Simulation summary

According to PBEsol, a (100) thin film of KMgBi (≈7-Å-thick layer with the outermost K substituted by Hg, indices in the ordered crystal's lattice basis) has a DOS near EF (about ±0.2 eV) of 0.680 states/eV per atom. According to PBEsol, tetragonal PbZrO₃ in P4mm has a highest phonon frequency at q = 0 for the cell used in the calculation of 801.2 cm-1. According to PBE+D3, a two-dimensional structure of rhombohedral ordered InSe₀.₅S₀.₅ in R3m (layer count 1) (remark: doubtful: it includes the strain energy of another functional's geometry) has a ΔHf of -0.51 eV/atom. According to PBE, NiWO4 in P2/c has a net spin moment of 0.33 μB/atom. According to r2SCAN, hexagonal ordered Si₀.₅Ge₀.₅(112̄0) surface in P6̄m2 (d_slab = 7.8 Å, hydrogen termination) has an electron affinity χ of 3.16 eV. At the PBEsol level, B1 ScN(0 0 1) surface (4.5 Å thick layer) (remark: doubtful: it includes the strain energy of another functional's geometry) shows a surface energy σ of 1.38 J m⁻². According to LDA, rock-salt CsI(1 1 0) surface (13.5 Å thick layer) has an ionization energy of 5.31 eV. Experimentally, CsI (Pm-3m) has an ionisation energy of 6.45 eV (photoelectric threshold). According to PBE, orthorhombic Ta₂CrSi₆ in C222 has a DOS near EF (about ±0.2 eV) of 0.387 states/eV per atom. According to PBEsol, N substituting for O in cubic SrTiO3 in Pm-3m (16.7% N) has an a-axis length of 3.913 Å, a mean distance between the dopant and its 2 nearest neighbours of 1.984 Å and a change in average atomic volume of 1.993 %. At the WC level, rock-salt RbF(0 0 1) surface in Fm3̄m (8.4 Å thick layer) shows an ionization energy of 5.75 eV. According to PBEsol, tetragonal CrTi₃ZrN₅(1 1 0) surface in I4mm (4.3 Å thick layer) has a net spin moment of 0.17 μB/atom. According to rVV10, hexagonal AlBN₂ in P6̄m2 has a cell volume per atom of 11.9 A^3/atom.